Calculated properties

We ran DFT-PBEsol on an indium substitutional on cadmium in zinc-blende CdSe in F-43m (1 of 16 replaced) (remark: doubtful) and found that its total spin moment per cell is 0.345 μ_B and its maximum atom-resolved spin moment is 0.043 μ_B.
When Cu3Ni5 intermetallic in I4/mmm is calculated with DFT-PBE, the C44 is 104.5 GPa, the maximum atom-resolved spin moment is 0.430 μ_B and the ν_VRH is 0.325.
We ran DFT-PBEsol on a sheet of SnSb2Te4 and found that its electron affinity (EA) is 4.3 eV.
When F substituting for O (site 4 of 4) in HfZrO4 in Pc (1 in 16) is calculated with DFT-PBEsol, the cell length a is 5.133 Å, the unit-cell parameter b is 5.175 Å, the cell length c is 5.304 Å, the doped-site bond distance d_avg, averaged over the 3 nearest neighbours is 2.187 Å and the volume change per atom is 0.692 %.